First-principles data

[r2SCAN] Ca2VO3 (C2/m): electron effective mass m* = 1.06 m_e
[SCAN+rVV10] Cd5S2Te3 (I-4m2): electron effective mass m* = 0.09 m_e
[r2SCAN+D3(BJ)] LiHgBr3 (C2/m): electron effective mass m* = 0.41 m_e
[HISS] In2Ga2BAs5 (I-4m2): electron effective mass m* = 0.10 m_e
[r2SCAN] Cs2GeCl2I2 (I4/mmm): electron effective mass m* = 0.29 m_e
[r2SCAN+D3(BJ)] Al2S2ClBr (Cm) (remark: doubtful): electron effective mass m* = 0.52 m_e
[vdW-DF-cx] Sr2Hf3O8 (C2/m) (remark: doubtful): electron effective mass m* = 1.37 m_e
[PBEsol] Li2TlGaTe4 (I-4) (remark: doubtful): electron effective mass m* = 0.44 m_e
[HSE06] CdAl4As4Te (R3m): electron effective mass m* = 0.34 m_e
[r2SCAN-L] LiYTe2 (R-3m): electron effective mass m* = 0.43 m_e
[HISS+SOC] Rb2Au2HfS4 (C222): electron effective mass m* = 0.32 m_e
[TASK] MgGeS2 (R-3m) (remark: doubtful): electron effective mass m* = 0.37 m_e
[HSE06] Cu2ScInS3Te (P1): electron effective mass m* = 0.32 m_e
[revTPSS] Sr3In2O5Se (P4/mmm): electron effective mass m* = 0.20 m_e
[PBEsol] Li2ZnBrCl3 (Cm): electron effective mass m* = 0.41 m_e
[PBEsol] BeMg3Te2S2 (Cm) (remark: doubtful): electron effective mass m* = 0.26 m_e
[r2SCAN-L] CsRbPb2Br6 (Pmn21): electron effective mass m* = 0.70 m_e
[PBEsol] Mg2HgZnTe4 (R3m): electron effective mass m* = 0.07 m_e
[TASK] ScNaTe2 (R3m): electron effective mass m* = 0.89 m_e
[WC] MgGeF6 (Fm-3m): electron effective mass m* = 0.65 m_e
[HSE06+D3(BJ)] ZrSe2S6 (C2/m): electron effective mass m* = 0.24 m_e
[r2SCAN+rVV10] AlPO3Se (P1): electron effective mass m* = 0.45 m_e
[PBEsol] GaAlBAs3 (P3m1) (remark: doubtful: the gap is so narrow that the bands may be inverted): electron effective mass m* = 0.10 m_e
[r2SCAN+D4] SrCa2O3 (Immm): electron effective mass m* = 0.41 m_e